Computed values

Compound, Space group, System, Functional, Remark, Result
Cs2CuNbSe4, #70, for T = 300 K, r2SCAN+rVV10, -, grain-interior phonon thermal conductivity parallel to a at 100 nm grain size 1.4 W m⁻¹ K⁻¹; b-axis lattice thermal conductivity of a single 100 nm grain 0.49 W m⁻¹ K⁻¹; intragrain lattice thermal conductivity along c for a grain size of 100 nm 0.26 W m⁻¹ K⁻¹
Ba2Mg(BO3)2, #166, -, r2SCAN, -, avg. on-site spring constant k of Ba 124 N/m; avg. on-site spring constant k of Mg 141 N/m; avg. on-site spring constant k of B 596 N/m; avg. on-site spring constant k of O 287 N/m
ZnRuO4, P2/c, -, r2SCAN, without LO-TO splitting, highest optical phonon frequency at Γ 788 1/cm
Mn2Al4Si5O18, #66, -, r2SCAN+U, without LO-TO splitting, highest optical phonon frequency at Γ 1182 1/cm
α-FeP4, #14, for T = 600 K, r2SCAN, -, frequency at 50% cumulative lattice thermal conductivity 126 1/cm; frequency at 90% cumulative lattice thermal conductivity 236 1/cm
Cu2CdSiTeS3, #8, for T = 300 K, r2SCAN, -, frequency at 50% cumulative lattice thermal conductivity 29 1/cm; frequency at 90% cumulative lattice thermal conductivity 53 1/cm
K3Cu(CN)4, #161, -, r2SCAN, -, 1D u_rms(K) at 0 K 0.071 Å; 1D u_rms(Cu) at 0 K 0.056 Å; 1D u_rms(C) at 0 K 0.075 Å; 1D u_rms(N) at 0 K 0.086 Å
CaNi2TeO6, #146, for T = 300 K, r2SCAN+U, -, median heat-carrier MFP 61 nm; median group velocity v_g of the heat carriers 3.4 km/s; median relaxation time τ of the heat carriers 12 ps